{"compound": "ZnMnFe4O8(100) surface", "space_group": "F-43m", "method": "r2SCAN meta-GGA", "specific surface energy [J/m^2]": 1.13}
{"compound": "Sn3SiO5", "space_group": "Cc", "system": "(100) surface", "method": "r2SCAN meta-GGA", "specific surface energy [J/m^2]": 0.27}
{"compound": "Ni2InO4(210) surface", "space_group": "Fd-3m", "method": "r2SCAN meta-GGA", "specific surface energy [J/m^2]": 1.38}
{"compound": "HfSe2I2", "space_group": "C2/m", "system": "(001) surface", "method": "r2SCAN meta-GGA", "specific surface energy [J/m^2]": 0.02}
{"compound": "Fe4Ga(110) surface", "space_group": "I4/m", "method": "r2SCAN meta-GGA", "specific surface energy [J/m^2]": 2.16}
{"compound": "Cd3BeSe4(102) surface", "space_group": "I-42m", "method": "r2SCAN meta-GGA", "specific surface energy [J/m^2]": 0.38}
{"compound": "K2TaNiSe4(201) surface", "space_group": "C2/c", "method": "r²SCAN+rVV10", "remark": "perhaps lowered by a distortion", "specific surface energy [J/m^2]": 0.26}
{"compound": "Sc3TlB(210) surface", "space_group": "Pm-3m", "method": "r2SCAN meta-GGA", "specific surface energy [J/m^2]": 1.56}